First-principles data

Task: estimate the PBEsol result for Rh3Ga (P63/mmc).
Answer: E_form -0.29 eV/atom

Q: What does r2SCAN give for AlB4P3As2 (R3m) (pressurized to 3 GPa)?
A: The atomic volume is 13.8 Å3/atom.